1. Ti2Nb7MoTe12S4 [P-6m2]: DFT (r2SCAN) V/N 25.0 Å³ per atom